## Al4FeW (F222, no. 22), transition: Curie
PBE linear response results
paramagnetic Curie temperature θp from linear-response theory: 1005 K
magnon band width W_mag (linear-response method): 478 meV

## CdNi2O4 (I41/a), transition: Curie
PBE+U linear response results
paramagnetic Curie temperature θp from linear-response theory: 97 K
magnon band width W_mag (linear-response method): 70 meV
spin stiffness D from linear-response theory: 169 meV Å²

## vanadium dioxide (Pca21, no. 29), transition: Curie
PBE+U linear response results
paramagnetic Curie temperature θp from linear-response theory: 318 K
magnon band width W_mag (linear-response method): 302 meV
spin stiffness D from linear-response theory: 278 meV Å²
measured: VO2 (rutile, P42/mnm): Curie-Weiss temperature = -720 K (magnetic susceptibility)

## Co2HHfMn (Immm, no. 71), transition: Curie
r²SCAN linear response results
paramagnetic Curie temperature θp from linear-response theory: 1084 K
magnon band width W_mag (linear-response method): 800 meV
spin stiffness D from linear-response theory: 530 meV Å²

## Mn4N5W (I-4, no. 82), transition: Néel
r²SCAN linear response results
paramagnetic Curie temperature θp from linear-response theory: -1152 K
magnon band width W_mag (linear-response method): 105 meV
spin-wave velocity (linear response): 33.0 km/s

## CoO7S2 (C2, no. 5), transition: Néel
r²SCAN linear response results
paramagnetic Curie temperature θp from linear-response theory: -20 K
magnon band width W_mag (linear-response method): 4 meV
spin-wave velocity (linear response): 2.5 km/s

## ferrite (iron), transition: Curie
PBE linear response results
paramagnetic Curie temperature θp from linear-response theory: 1001 K
magnon band width W_mag (linear-response method): 400 meV
measured: Curie-Weiss temperature = 1093 K (α, Curie-Weiss fit 1100-1180 K)

## Co2SeS3 (Pm), transition: Curie
PBE linear response results
paramagnetic Curie temperature θp from linear-response theory: 425 K
magnon band width W_mag (linear-response method): 355 meV

## Ni2O6RuSc (R3, no. 146), transition: Curie
r²SCAN linear response results
paramagnetic Curie temperature θp from linear-response theory: -454 K